{"formula": "the reaction N2H4* → NH2NH* + H* on Ru(10-15) precovered with 2.4 Me-amd per nm²", "case": "1.69 nm² cell, Me-amd: N,N'-dimethylacetamidinate", "xc": "rev-vdW-DF2", "remark": "this method missed its lab check on clean surfaces' barriers; the barrier may be too high, as the path starts above the reactants' lowest state; any barrier to entering the layer is left out", "E_TS relative to the gas-phase reactant [eV]": -0.64}
{"formula": "*MoCl₄ → *MoCl₃ + *Cl on Mo(321) predosed with silicon to 5.4 atoms nm⁻²", "case": "in-plane cell area 1.11 nm²", "xc": "rev-vdW-DF2", "remark": "this method missed its lab check on clean surfaces' barriers", "E_TS relative to the gas-phase reactant [eV]": -3.77, "change in transition-state energy from the clean surface, with both energies relative to the gas [eV]": 2.13}
{"formula": "reaction Ir(Me-amd)(CO)2* → Ir(Me-amd)(CO)* + CO* on Ir(111) precovered with 23.0 B per nm²", "case": "1.61 nm² cell, Me-amd: N,N'-dimethylacetamidinate", "xc": "optB88-vdW//rev-vdW-DF2", "remark": "the same calculation in rev-vdW-DF2 missed its lab check on clean surfaces' barriers; the layer has a lower arrangement that the search missed; the surface itself rearranges; the search may have missed a lower arrangement of the layer; the path may rise further; only an estimate, as no saddle converged", "E_TS relative to the gas-phase reactant [eV]": -3.26}
{"formula": "the reaction O2* → 2 O* on Rh(211) precovered with 2.8 CH2CHCH2 per nm²", "case": "1.07 nm² cell", "xc": "rev-vdW-DF2", "remark": "this method missed its lab check on clean surfaces' barriers; any barrier to entering the layer is left out", "E_TS relative to the gas-phase reactant [eV]": -1.66}